{"formula": "vacancy-compensated Sc-doped Pca2₁ Hf0.5Zr0.5O2, Sc on 6.25% of cation sites and vacancies on 1.56% of O sites", "case": "(001)-oriented film at -3% epitaxial strain, biaxial, one Hf15Zr15Sc2O63 special quasirandom structure, uniform switching through the t-phase", "xc": "DFT (r2SCAN)", "remark": "not checked against measurements", "ferroelectric switching barrier [meV per formula unit]": 49.4, "energy of the switched state relative to the initial state, with the dopant sites unchanged [meV per formula unit]": 7.2, "Ps along c (ΔP/2) [μC/cm2]": 57.7}
{"formula": "NH2/NH-terminated amorphous Si3N4 (4.3 NH2/nm², 4.3 NH/nm²)", "case": "reaction RuO4 → RuO4* (in which the surface's Si-N bond parts) at a full inhibitor layer of octylphosphonic acid (bound by OctPO3H2 + NH2* → PC8H18O3* + NH3; 4.3 per nm²), less one molecule per cell,, at a gas pressure of 10 Pa, in a 1.16 nm² simulation cell", "xc": "transition-state theory on rev-vdW-DF2//r2SCAN+rVV10", "remark": "not checked against measurements; a structure isn't fully relaxed; from a constrained structure, not a true saddle; its edge-sharing tetrahedra may be unusually reactive; its electronic state is in doubt; one patch of a glass that a learned potential made; other bonds change too; the reference layer relaxed to a lower form; the slab has a lower form; with estimated vibrations", "base-10 logarithm of the unimolecular rate constant from the adsorbed state in s⁻¹ at 250 °C": -42.7}